DFT results

At the RPBE level, SiH2 adsorbed on Ru(0001), with a quarter layer of O in hcp hollows (2×2) (coverage 0.99 per nm², intact) (remark: a bond of the surface opens) shows a shortest bond from adsorbate Si to surface Ru of 2.42 Å.